## hexagonal Hf<sub>3</sub>Ti<sub>2</sub>Ge<sub>3</sub> in P6<sub>3</sub>/mcm, neutral Ge self-interstitial (Ge<sub>i</sub>), supercell of 32 atoms
HSE results
density of states within about 0.4 eV of the Fermi level: 0.365 states/eV per atom

## tetragonal CoPdZn<sub>6</sub> in P4/mmm, neutral Co-site vacancy (V<sub>Co</sub>), supercell of 32 atoms
GGA-PBEsol results
density of states within about 0.4 eV of the Fermi level: 0.433 states/eV per atom